Computed values

[Pd(C2H3O2)(OH)(H2O)2] (solvent: water) (square planar, singlet, ligand bound by 1 carboxyl O; ligand, in any protonation state: acetate) was studied in B3LYP-D4/C-PCM with 12 explicit outer waters, where its average Pd–O(carboxyl) bond length equals 2.027 Å, its average Pd–O distance to the hydroxo ligands equals 1.987 Å, its average Pd–OH₂ bond length equals 2.065 Å, its number of H-bonds donated by the solute to the outer waters equals 3 and its count of accepted hydrogen bonds from outer-sphere water equals 4.